Compound & Space group & Method & Remark & Energy of mixing ΔE$_{mix}$ (reference states: ZrRe$_{2}$ and TiRe$_{2}$, both in space group P63/mmc) [meV per atom] \\
\hline
ordered Zr$_{0.25}$Ti$_{0.75}$Re$_{2}$ & P3m1 & AM05 & doubtful: it includes the strain energy of another functional's geometry & 3.486 \\